Simulation summary

Calculations on the (10-10) face of AlCu₂IrSc₄ (R-3m, No. 166) (film thickness 6.6 Å) with PBEsol yield a density of states N(E) averaged over approximately EF ± 0.2 eV of 0.725 states/eV per atom.
Calculations on a sheet of Hf4SnSe9Te (Cm) (2 layers) with LDA yield a density of states N(E) averaged over approximately EF ± 0.2 eV of 0.135 states/eV per atom.
Calculations on the (100) face of CaPt₃Si (I4mm, No. 107) (film thickness 6.0 Å) with HSE06 yield a density of states N(E) averaged over approximately EF ± 0.2 eV of 0.241 states/eV per atom.
With rMS-RPBEl, we obtain for a film with its surfaces parallel to the (001) planes of Ag₈Au₂Zn (around 12 Å in thickness, indices relative to the ordered structure's axes) a density of states N(E) averaged over approximately EF ± 0.2 eV of 0.270 states/eV per atom.
Calculations on the (100) face of NbO₈TiW₂ (Cmmm, No. 65) (film thickness 10.1 Å) with HSE06 yield a density of states N(E) averaged over approximately EF ± 0.2 eV of 0.142 states/eV per atom.
Calculations on AuGaNi₂ (Pmma, No. 51) with PBEsol yield a density of states N(E) averaged over approximately EF ± 0.2 eV of 0.530 states/eV per atom, a Hill shear modulus of 47.88 GPa, a polycrystalline Young's modulus (Hill) of 132.4 GPa, a Poisson's ratio (Voigt–Reuss–Hill average) of 0.383, a longitudinal sound speed in the polycrystalline material of 4.481 km s⁻¹ and a shear sound speed (polycrystalline) of 1.954 km s⁻¹.
Calculations on the (100) face of ordered Ge₂.₅Si₁.₅C (Imm2, No. 44) (film thickness 3.6 Å) with HSE06 yield a density of states N(E) averaged over approximately EF ± 0.2 eV of 0.119 states/eV per atom.
Calculations on Ba2LaO3 (Immm) with BEEF-vdW yield a density of states N(E) averaged over approximately EF ± 0.2 eV of 0.294 states/eV per atom.
With PBEsol, we obtain for Ba5Ca (P-62m) a density of states N(E) averaged over approximately EF ± 0.2 eV of 1.466 states/eV per atom.
Calculations on the (001) face of Al₃CuRu₂ (Pmma, No. 51) (film thickness 12.6 Å) with LDA yield a density of states N(E) averaged over approximately EF ± 0.2 eV of 0.625 states/eV per atom.
Calculations on AuSb₂Sn (Cmmm, No. 65) with PBEsol yield a density of states N(E) averaged over approximately EF ± 0.2 eV of 0.459 states/eV per atom and a mean carrier speed at the Fermi energy of 9.384 10⁵ m/s.
Calculations on the (001) surface of Rh8Ni (I4/mmm) (3.8 Å film) with PBEsol yield a density of states N(E) averaged over approximately EF ± 0.2 eV of 2.283 states/eV per atom.